DFT results

Task: estimate the HSE06 result for Ti substituting for Zr (site 1 of 2) in Zr4C2TeSe [P-6m2] (1 in 16).
Answer: substitution energy 0.7 eV

Task: estimate the PBEsol result for In2Cu2Pd2TiZr [P-4m2].
Answer: density of states N(E) averaged over approximately E_F ± 0.4 eV 0.462 states/eV per atom

Q: What does HSE06 give for In2ZnGeN4 (100) [I-42m] (slab thickness = 7.1 Å)?
A: The electron affinity χ is 6.1 eV.

When undoped CuY3GeS7 (hexagonal, P63) is measured, the band gap is 2.12 eV (approximate value).
Task: estimate the HISS result for As incorporated on the S sublattice (site 3 of 3) in CuY3GeS7 [P63] (1 out of 14).
Answer: computed largest E_g near the Fermi energy 1.413 eV, computed E_gap (HOMO-LUMO) 1.018 eV, cell spin magnetic moment 1 μB and largest single-site spin moment (m_max) 0.313 μB